Q: What does HSE06 ΔSCF on r²SCAN geometries give for an In atom (with a share of the trapped electrons; neighbours O at 2.13, 2.14, 2.16, 2.32 and 2.38 Å; nearest metal In at 2.95 Å; 2.51 Å from the defect) at interstitial H (charge -1; as a hydroxyl; nearest metals In at 2.5 Å, Zn at 2.6 Å, In at 2.6 Å, Ga at 2.8 Å and Zn at 2.8 Å) in amorphous InGaZnO4 (cooled at 3 K/ps) (remark: not checked against measurements; a learned potential made the glass; it may ionize in a larger cell; metals trap two of the electrons, and in HSE06 such forms are almost never as stable as charge +1; without the cell's charged background, about 0.2 eV higher per unit of positive charge)?
A: The core-level In 3d binding-energy shift (relative to its element's mean in the defect-free film) is -0.36 eV.

Q: What does r²SCAN ΔSCF give for a silver atom occupying an indium lattice site (Ag_{In}) in bixbyite In2O3 (space group Ia-3) (charge 0, on the In site with 6 O at 2.13 to 2.23 Å, atom: In with 6 O at 2.06 to 2.25 Å, 3.9 Å from the defect) (remark: such values missed their lab check, which had only other elements)?
A: The core-level In 3d binding-energy shift (relative to the same site in the perfect crystal) is -0.20 eV, the core-level In 3d binding-energy shift (relative to the mean over In's sites in the perfect crystal) is -0.18 eV, the initial-state part of the In 3d shift (relative to the same site in the perfect crystal) is -0.19 eV and the final-state (screening) part of the In 3d shift (relative to the same site in the perfect crystal) is -0.01 eV.

Q: What does LAK ΔSCF on r²SCAN geometries give for an In atom (neighbours O at 2.13, 2.14, 2.18, 2.20, 2.20 and 2.26 Å; nearest metal Ga at 3.04 Å; 3.17 Å from the defect) at interstitial H (charge +1; as a hydroxyl; nearest metals Ga at 2.4 Å, In at 2.7 Å, Ga at 2.8 Å, In at 2.8 Å and In at 2.8 Å) in amorphous mixed oxide of indium, gallium and zinc in the atomic proportions 4:2:3 (remark: not checked against measurements; a learned potential made the glass; without the cell's charged background, about 0.2 eV higher per unit of positive charge)?
A: The core-level In 3d binding-energy shift (relative to its element's mean in the defect-free film) is -0.43 eV.